Simulation summary

- amorphous Ge₄₉Sb₁₅Se₃₆: r2SCAN (remark: a learned potential made the glass) static dielectric constant 23.6
- amorphous Si₀.₅₆B₀.₂₈Ba₀.₁₆O₀.₇₁₃N₀.₆₅₈: r2SCAN (remark: a learned potential made the glass) static dielectric constant 7.62
- amorphous Si64Al20Ge16 oxide: r²SCAN+rVV10 (remark: a learned potential made the glass) density 2.547 g/cm³, Young's modulus 68.9 GPa, mean coordination of the cations 4.03, mean bond length 1.666 Å, formation energy -2.78 eV/atom
- amorphous Hf₀.₉₅Al₀.₀₅O₀.₇₉N₀.₇₉: r²SCAN+rVV10 (remark: a learned potential made the glass) density 9.738 g/cm³, Young's modulus 166 GPa, mean coordination of the cations 5.78, mean bond length 2.124 Å, formation energy -2.66 eV/atom
- amorphous (SiO₂)₀.₉₂(GeO₂)₀.₀₈: r²SCAN with HSE06's shift (remark: a learned potential made the glass) computed Tauc gap 6.69 eV, refractive index at 633 nm 1.478
- amorphous Ge19Se50Te31: r²SCAN with HSE06's shift (remark: a learned potential made the glass) refractive index at 1550 nm 3.077
- amorphous (SiO₂)₀.₆₈₄(Y₂O₃)₀.₂₃(Al₂O₃)₀.₀₈₆: r²SCAN+rVV10 (remark: a learned potential made the glass) density 3.584 g/cm³, Young's modulus 89.3 GPa, mean coordination of the cations 4.96, mean bond length 1.974 Å, formation energy -3.32 eV/atom
- amorphous (SiO₂)₀.₈₈₉(La₂O₃)₀.₁₁₁: r²SCAN with HSE06's shift (remark: a learned potential made the glass) refractive index at 633 nm 1.591
- Co₇₂Fe₁₅Hf₇B₆ glass: r2SCAN (remark: a learned potential made the glass) density 9.286 g/cm³, mean coordination 12.4, mean bond length 2.535 Å, formation energy 0.0102 eV/atom
- amorphous Ge₂₅S₇₅ (at.%): HSE06 (remark: a learned potential made the glass) computed gap without tail states 3.12 eV
- amorphous Zr57Si34La9 oxide: r2SCAN (remark: a learned potential made the glass) static dielectric constant 14.8
- amorphous Si50B41P9 oxide: r²SCAN+rVV10 (remark: a learned potential made the glass) density 2.119 g/cm³, Young's modulus 43.8 GPa, mean coordination of the cations 3.61, mean bond length 1.524 Å, formation energy -2.73 eV/atom
- amorphous Sb32Ge6Se62: r²SCAN with HSE06's shift (remark: a learned potential made the glass; this method failed a lab check: Tauc gap, between like materials) computed Tauc gap 1.57 eV
- amorphous (TiO₂)₀.₇₄₁(GeO₂)₀.₂₀₁(La₂O₃)₀.₀₅₈: r²SCAN with HSE06's shift (remark: a learned potential made the glass) computed Tauc gap 4.17 eV, refractive index at 633 nm 2.219
- amorphous Mg₀.₅Si₀.₅O₀.₉₁₃N₀.₃₉₁: r²SCAN+rVV10 (remark: a learned potential made the glass) density 2.828 g/cm³, Young's modulus 129 GPa, mean coordination of the cations 4.37, mean bond length 1.883 Å, formation energy -2.41 eV/atom
- amorphous Sb5Se50Te45: r²SCAN+rVV10 (remark: a learned potential made the glass) density 5.202 g/cm³, Young's modulus 17.1 GPa, mean coordination 2.25, formation energy 0.0753 eV/atom